Calculated properties

gaseous SiF4(PMe3), name: tetrafluoro(trimethylphosphine)silicon | G0W0@ωB97X-D3(BJ)//ωB97X-D3(BJ) (remark: not checked against measurements) | vertical ionization energy from occupied level 15 (counted from the HOMO, degenerate levels as one) 23.5 eV | vertical ionization energy from occupied level 16 (counted from the HOMO, degenerate levels as one) 25.4 eV | vertical ionization energy from occupied level 17 (counted from the HOMO, degenerate levels as one) 35.8 eV | vertical ionization energy from occupied level 18 (counted from the HOMO, degenerate levels as one) 36.6 eV | vertical ionization energy from occupied level 19 (counted from the HOMO, degenerate levels as one) 37.3 eV